First-principles data

Compound & Symmetry & Case & Theory & Vacuum work function [eV] \\
\hline
(001) Ni$_{4}$Cu$_{4}$Zn surface & I4/mmm & 3.6 Å film & GGA-PBEsol & 5.01 \\
(10$\bar{1}$1) FeNi$_{6}$ surface & R$\bar{3}$ & 4.1 Å film & HISS & 3.93 \\